{"compound": "In2GaN3", "space_group": "P3m1", "method": "r2SCAN", "calculated band gap [eV]": 0.2}
{"compound": "tetragonal strontium lanthanum gallate", "space_group": "I4mm, no. 107", "system": "-1.5% biaxial strain parallel to (100)", "method": "GW (G₀W₀@PBE)", "calculated smallest direct gap [eV]": 5.447}
{"compound": "In2TeSe", "space_group": "Cm", "system": "-1.6% uniaxial strain along [100]", "method": "PBE+D3(BJ)", "lattice constant a [Å]": 21.33, "lattice constant b [Å]": 4.204, "lattice constant c [Å]": 8.910, "density [g/cm³]": 5.633, "mean distance to the nearest neighbour [Å]": 2.722, "shortest distance from In to its first shell of neighbours [Å]": 2.660}
{"compound": "bcc elemental iron", "space_group": "Im-3m, no. 229", "method": "LDA", "density of states within about 0.2 eV of the Fermi level [states/eV per atom]": 1.009, "mean Fermi velocity [10⁵ m/s]": 3.925, "spin polarisation near the Fermi level [%]": 44.78, "largest spin moment on one atom [μB]": 2.181, "expt.": "ordered moment 2.2 μB (bcc, for Fe, 0 K, neutron diffraction)"}